Simulation summary

Compound & Space group & System & Functional & Result \\
\hline
Rh3IrGe4 & #6 & - & DFT (r2SCAN) & Rh 4d partial density of states at the Fermi level per eV per Rh atom 0.51; Ir 5d partial density of states at the Fermi level per eV per Ir atom 0.60; Ge 4s partial density of states at the Fermi level per eV per Ge atom 0.053; Ge 4p partial density of states at the Fermi level per eV per Ge atom 0.29 \\
Cs6VCl8 & Fm-3m & - & r2SCAN+U+rVV10 & formation energy -2.10 eV per atom \\
CsRh3S5 & #12 & - & r2SCAN+SOC & valence-band spin splitting 0.00 meV; linear spin-splitting coefficient for holes 0.00 eV Å; magnitude of the conduction-band spin splitting 0.00 meV; conduction-band spin-splitting coefficient α 0.00 eV Å \\
Y2CoGa8 & #123 & - & DFT (r2SCAN) & formation energy -0.48 eV per atom \\
Ba4SnP & #123 & - & DFT (r2SCAN) & optical dielectric constant (real part, 633 nm) 7.8; imaginary part of the dielectric function at 633 nm 7.1 \\
La2MnVS6 & #14 & - & hybrid DFT (HSE06) & theoretical minimum direct band gap 0.67 eV \\
Ni2Si(P2O7)2 & #15 & - & r2SCAN+U & average QTAIM charge of Ni 1.45 e; average QTAIM charge of Si 3.38 e; average QTAIM charge of P 3.90 e; average QTAIM charge of O -1.56 e \\
CsK2TcO4 & #121 & - & DFT (r2SCAN) & ratio of bulk modulus to shear modulus 4.85; speed of longitudinal sound waves 3.37 km s⁻¹; transverse speed of sound 1.35 km s⁻¹; average acoustic velocity 1.53 km s⁻¹; Θ_D 165 K; minimum phonon thermal conductivity 0.44 W/m-K \\
Ba3SrF8 & #139 & - & r2SCAN shifted to the HSE06 gap & photon energy at which the direct absorption coefficient reaches 1 μm⁻¹ 8.84 eV; theoretical absorption edge offset above E_g 0.17 eV; photon energy at which the direct absorption coefficient reaches 10 μm⁻¹ 9.52 eV; direct absorption coefficient at 589 nm 0.00 per μm; theoretical maximum power conversion efficiency of a 0.5 μm thick solar cell from direct absorption 0.0 % \\
Rh4Pt3Sn & #12 & - & DFT (r2SCAN) & resistivity × MFP, worst axis 10.2 ×10⁻¹⁶ Ω m² \\
RuPd2Pt2 & #166 & - & DFT (r2SCAN) & electric field gradient (EFG) V_zz at ruthenium nuclei 2.04 ×10²¹ V/m²; quadrupole asymmetry parameter for ruthenium 0.00; Ru quadrupolar coupling magnitude 22.7 MHz; highest Ru NQR frequency 6.80 MHz; electric field gradient (EFG) V_zz at palladium nuclei 0.70 ×10²¹ V/m²; quadrupole asymmetry parameter for palladium 0.00 \\
Cs2PaAt6 & Fm-3m & - & r2SCAN+rVV10 & atomic volume 49.9 A^3/atom \\
Zr(NH2)2F2 & #12 & - & hybrid DFT (HSE06) & theoretical minimum direct band gap 4.35 eV; theoretical SOC-corrected band gap 4.23 eV \\
Y2Zn3Al & Cm & - & DFT (r2SCAN) & average QTAIM charge of Y 1.58 e; average QTAIM charge of Zn -1.02 e; average QTAIM charge of Al -0.11 e \\
LiPa8S17 & #12 & - & DFT (r2SCAN) & resistivity × MFP, worst axis 411 ×10⁻¹⁶ Ω m²; degree of spin polarization of the current 100 % \\
FrNbSe3 & #186 & - & r2SCAN+rVV10 & electric field gradient (EFG) V_zz at francium nuclei 7.11 ×10²¹ V/m²; quadrupole asymmetry parameter for francium 0.00; electric field gradient (EFG) V_zz at niobium nuclei -1.94 ×10²¹ V/m²; quadrupole asymmetry parameter for niobium 0.00; Nb quadrupolar coupling magnitude 15.0 MHz; highest Nb NQR frequency 2.50 MHz \\
YCoS3 & #62 & - & DFT (r2SCAN) & elastic stiffness constant C11 106 GPa; elastic stiffness constant C12 61.5 GPa; elastic stiffness constant C13 94.4 GPa; elastic stiffness constant C22 236 GPa; elastic stiffness constant C23 58.3 GPa; elastic stiffness constant C33 178 GPa \\
Sr10Bi4O3 & I4/mmm & - & r2SCAN+rVV10 & interband imaginary permittivity ε″ at 3 eV 9.6; interband imaginary permittivity ε″ at 5 eV 6.2 \\
La2Am & R-3m & - & DFT (r2SCAN) & interband imaginary permittivity ε″ at 0.5 eV 67; interband imaginary permittivity ε″ at 0.75 eV 50; interband imaginary permittivity ε″ at 1 eV 41; interband imaginary permittivity ε″ at 1.25 eV 38; interband imaginary permittivity ε″ at 1.5 eV 34; interband imaginary permittivity ε″ at 2 eV 24 \\
Ti3VMo4 & #71 & - & DFT (r2SCAN) & formation energy -0.07 eV per atom \\
LaY2Sn & #123 & recoil-free γ-ray resonance absorption by tin-119 & DFT (r2SCAN) & δ_IS (Sn, rel. to CaSnO3 or SnO2) 1.66 mm/s; nuclear quadrupole splitting of Sn -0.29 mm/s; electric field gradient (EFG) V_zz at tin nuclei 3.53 ×10²¹ V/m²; quadrupole asymmetry parameter for tin 0.00 \\
YSc3Ga4 & P4/mmm & - & DFT (r2SCAN) & reflectivity (450 nm) 59 %; reflectivity (550 nm) 58 %; reflectivity (633 nm) 58 %; reflectivity (650 nm) 59 % \\
YHf2Zr3N6 & #12 & - & DFT (r2SCAN) & theoretical band gap 0.00 eV \\
MnPd2Cu & #139 & - & DFT (r2SCAN) & nearest-neighbour Mn–Pd distance 2.66 angstrom; nearest-neighbour Pd–Cu distance 2.66 angstrom \\